First-principles data

FeNaS₂O₈ (space group No. 12) by PBEsol → largest single-site spin moment (m_max) 4.028 μB